Calculated properties

crystal, space group, case, theory, result
K2NaLiZn2O4, Cm, on the lattice of Rb2NaLiZn2O4, r²SCAN, mean nearest-neighbour (NN) spacing 2.146 Å; average distance from the K site to the atoms in its nearest-neighbour shell 3.112 Å
Sr4Au2N, I4/mmm, -, GGA-PBEsol, calculated band gap Eg 0.00 eV
PtZn3, No. 194, -, PET-MAD-S 1.6 (machine-learned potential), enthalpy of formation -0.41 eV per atom
Sb2SSeTe, No. 11, -, evGW0@r2SCAN, calculated band gap Eg 0.37 eV